Task: estimate the r²SCAN result for a (100) slab of tetragonal Y4AsTe3 [#139] (9.0 Å film).
Answer: surface energy σ 0.46 J/m²

Task: estimate the MACE-MPA-0 (machine-learned potential) result for the (110) surface of Hf2AgCu [P4mm] (11.7 Å film).
Answer: surface energy σ 1.56 J/m²

Task: estimate the HISS+SOC result for the (001) surface of Na4UO5 [I4/m] (4.6 Å film) (remark: doubtful: it includes the strain energy of another functional's geometry).
Answer: surface energy σ 0.55 J/m²

Q: What does HSE06 give for the (11-20) surface of CoAg [P3m1] (6.7 Å film) (remark: doubtful: it includes the strain energy of another functional's geometry)?
A: The surface energy σ is 1.07 J/m².

Q: What does PET-OMAD-S (machine-learned potential) give for the (110) surface of Nb3W2Mo [P4mm] (9.0 Å film)?
A: The surface energy σ is 2.76 J/m².

Q: What does HSE06 give for a (100) slab of orthorhombic yttrium nickelate (11.0 Å film) (remark: doubtful: it includes the strain energy of another functional's geometry)?
A: The surface energy σ is 1.14 J/m².

Q: What does r2SCAN+rVV10 give for a (010) slab of orthorhombic Ta5Co [#65] (13.3 Å film)?
A: The surface energy σ is 3.00 J/m².

Q: What does HSE06 give for the (11-20) surface of Ga5PAs3Sb [R3m] (8.1 Å film) (remark: doubtful: it includes the strain energy of another functional's geometry)?
A: The surface energy σ is 0.59 J/m².

Task: estimate the MACE-MPA-0 (machine-learned potential) result for a (100) slab of tetragonal Hf2Au3 [#129] (8.8 Å film).
Answer: surface energy σ 1.58 J/m²

Task: estimate the PBEsol result for a (100) slab of orthorhombic IrAsTe [#31] (13.8 Å film).
Answer: surface energy σ 1.49 J/m²

Q: What does optB88-vdW give for a (100) slab of monoclinic RuCu5 [#12] (11.5 Å film) (remark: doubtful: it includes the strain energy of another functional's geometry)?
A: The surface energy σ is 1.66 J/m².

Task: estimate the r²SCAN result for a (100) slab of orthorhombic Re3Ru [#44] (5.5 Å film).
Answer: surface energy σ 3.46 J/m²

Task: estimate the rev-vdW-DF2 result for a (001) slab of orthorhombic AgCuAu2Sn2 [#71] (6.8 Å film).
Answer: surface energy σ 0.73 J/m²

Q: What does HSE06 give for the (11-20) surface of KRhF6 [R-3] (7.5 Å film)?
A: The surface energy σ is 0.05 J/m².

Task: estimate the PBEsol result for a (110) slab of tetragonal ordered Sr0.5Ca0.5O [#123] (7.4 Å film).
Answer: surface energy σ 0.58 J/m²

Task: estimate the PET-MAD-S 1.6 (machine-learned potential) result for a (110) slab of orthorhombic Fr2Te3 [#36] (6.9 Å film).
Answer: surface energy σ 0.19 J/m²

Q: What does HISS give for a (110) slab of tetragonal Rh5CuAl4 [#123] (4.2 Å film) (remark: doubtful: it includes the strain energy of another functional's geometry)?
A: The surface energy σ is 2.32 J/m².

Task: estimate the r2SCAN+SOC result for a (11-20) slab of trigonal PdCuSn2 [#164] (8.2 Å film) (remark: doubtful: it includes the strain energy of another functional's geometry).
Answer: surface energy σ 1.04 J/m²

Q: What does HSE12 give for a (001) slab of orthorhombic RhPt3In [#63] (5.9 Å film) (remark: doubtful: it includes the strain energy of another functional's geometry)?
A: The surface energy σ is 1.89 J/m².

Q: What does HSE06 give for a (11-20) slab of trigonal Ru2NiCu5 [#156] (3.9 Å film) (remark: doubtful: it includes the strain energy of another functional's geometry)?
A: The surface energy σ is 1.68 J/m².

Q: What does PBEsol give for the (100) surface of Sc2RuZn4 [P4/nmm] (16.7 Å film)?
A: The surface energy σ is 1.66 J/m².

Task: estimate the r²SCAN result for a (110) slab of tetragonal NbRu2Fe [#123] (8.8 Å film).
Answer: surface energy σ 2.46 J/m²

Task: estimate the MACE-MPA-0 (machine-learned potential) result for a (001) slab of tetragonal Nb2Sn [#139] (4.5 Å film).
Answer: surface energy σ 2.43 J/m²

Task: estimate the r2SCAN+D3(BJ)-ATM+SOC result for a (100) slab of tetragonal Th2Pd2In [#127] (11.7 Å film) (remark: doubtful: it includes the strain energy of another functional's geometry).
Answer: surface energy σ 1.76 J/m²

Q: What does EAM (force field) give for a (0001) slab of rhombohedral Ta2Co3Au2 [#166] (13.3 Å film)?
A: The surface energy σ is 0.70 J/m².

Task: estimate the LAK result for a (100) slab of monoclinic ordered GeS0.5Te0.5 [#11] (5.8 Å film) (remark: doubtful: it includes the strain energy of another functional's geometry).
Answer: surface energy σ 0.13 J/m²

Q: What does r²SCAN give for the (010) surface of Ca6AgGa5 [Cmmm] (15.3 Å film) (remark: doubtful: it includes the strain energy of another functional's geometry)?
A: The surface energy σ is 0.74 J/m².

Q: What does PET-MAD-S 1.6 (machine-learned potential) give for a (010) slab of monoclinic BaN3Cl [#11] (8.9 Å film)?
A: The surface energy σ is 0.37 J/m².

Task: estimate the mBEEF result for a (100) slab of orthorhombic SrO3 [#41] (17.6 Å film) (remark: doubtful: it includes the strain energy of another functional's geometry).
Answer: surface energy σ 0.52 J/m²

Task: estimate the PBEsol result for the (100) surface of Ga5P2As2Sb [C2] (8.9 Å film).
Answer: surface energy σ 0.96 J/m²

Q: What does PBEsol give for a (010) slab of monoclinic Sr2SbSnP [#11] (17.6 Å film)?
A: The surface energy σ is 0.64 J/m².

Task: estimate the HISS+SOC result for a (110) slab of orthorhombic Sr2OTe [#63] (8.1 Å film) (remark: doubtful: it includes the strain energy of another functional's geometry).
Answer: surface energy σ 0.60 J/m²